iridium, substitutional Cr impurity next to an Ir vacancy (CrIr–VIr), in the lowest form on its migration path by RPBE => local moment of the impurity atom 1.3 Bohr magnetons, defect-induced change in total magnetic moment 0.5 Bohr magnetons